Simulation summary

compound, case, theory, remark, r(N-C) [angstrom], r(N-Sn) [angstrom], perpendicular height above the outermost heavy atom of the adsorbate-free substrate [angstrom]
"SiO2 (amorphous, Si-CH3 coverage 4.1 nm⁻²)", "N atom (in a molecule with no bond to the surface; bonded to 2 C and Sn; one of 4 alike) of intact adsorbed Sn(NMe2)4, adsorbed at an areal density of 0.69/nm²", r2SCAN+rVV10, "one small patch, and a learned potential made the glass", 1.45, 2.03, 3.2